First-principles data

Interstitial Ru in diamond cubic Si in Fd-3m (charge +1, spin 1/2, about D2d symmetry, nucleus: Si with 4 Si at 2.35 to 2.36 Å, 4.53 Å from the atom with the most spin, mean of 4 alike) was studied in HSE06, where its Voronoi spin population of the atom equals 0.017 electrons, its spin-up minus spin-down s occupation in the atom's PAW sphere equals 0.002 electrons and its PAW-sphere p spin population of the atom equals 0.007 electrons.
A complex of carbon replacing nitrogen and an oxygen vacancy in orthorhombic Si2N2O in Cmc21 (charge +2, spin 1/2, about C1 symmetry, nucleus: Si with 1 O at 1.62 Å and 3 N at 1.71 to 1.74 Å, 4.46 Å from the atom with the most spin) was studied in HSE06, where its Voronoi spin population of the atom equals 0.003 electrons, its spin-up minus spin-down s occupation in the atom's PAW sphere equals 0.001 electrons, its PAW-sphere p spin population of the atom equals 0.002 electrons and its d-orbital spin population in the atom's PAW sphere equals 0.001 electrons.
Within DD-PBE0 on HSE06 geometries, a complex of arsenic replacing silicon and an interstitial oxygen atom in 4H-SiC in P63mc (4H polytype, charge 0, spin 1/2, on the quasi-cubic site of Si, about C1 symmetry, nucleus: Si with 4 C at 1.88 to 1.89 Å, 2.73 Å from the atom with the most spin) (remark: this charge is never the stable one; probably depends on the cell's size) is found to have a Voronoi spin population of the atom of 0.052 electrons.
Within DD-PBE0 on HSE06 geometries, interstitial Hf in monoclinic HfO2 in P21/c (charge +1, spin 1/2, about C1 symmetry, nucleus: Hf with 7 O at 2.04 to 2.25 Å, 5.26 Å from the atom with the most spin) is found to have a Voronoi spin population of the atom of 0.006 electrons.
Within HSE06, yttrium replacing silicon in β-Si3N4 (charge +1, spin 1, about Cs symmetry, nucleus: Si with 4 N at 1.69 to 1.78 Å, 1.78 Å from the atom with the most spin) is found to have a Voronoi spin population of the atom of -0.003 electrons, a spin-up minus spin-down s occupation in the atom's PAW sphere of -0.004 electrons, a PAW-sphere p spin population of the atom of -0.010 electrons and a d-orbital spin population in the atom's PAW sphere of 0.007 electrons.
Cu on Si's site in α-quartz SiO2 in P3221 (charge -1, spin 1, about C2 symmetry, nucleus: Si with 4 O at 1.58 to 1.63 Å, 3.14 Å from the atom with the most spin, mean of 2 alike) was studied in PBEsol on HSE06 geometries, where its Voronoi spin population of the atom equals 0.008 electrons.
Within r2SCAN on HSE06 geometries, interstitial O in hexagonal La2O3 in P-3m1 (charge +1, spin 1/2, about Ci symmetry, nucleus: La with 7 O at 2.28 to 2.73 Å, 2.55 Å from the atom with the most spin, mean of 2 alike) (remark: this charge is never the stable one) is found to have a Voronoi spin population of the atom of 0.009 electrons.
Within r2SCAN on HSE06 geometries, a complex of an oxygen vacancy and an interstitial hydrogen atom in monoclinic HfZrO4 in Pc (polar orthorhombic phase, Hf and Zr in alternate (001) planes, charge -2, spin 1/2, on the O site with 1 Hf and 2 Zr at a mean 2.11 Å, about C1 symmetry, nucleus: Hf with 7 O at 2.02 to 2.28 Å, 3.39 Å from the atom with the most spin) is found to have a Voronoi spin population of the atom of -0.013 electrons.
A complex of phosphorus replacing silicon and an interstitial hydrogen atom in zinc-blende SiGe (an ordered alloy, charge +1, spin 1/2, about C3v symmetry, nucleus: Ge with 4 Si at 2.39 to 2.40 Å, 8.27 Å from the atom with the most spin, mean of 3 alike) was studied in r2SCAN on HSE06 geometries (remark: this charge is never the stable one), where its Voronoi spin population of the atom equals 0.007 electrons.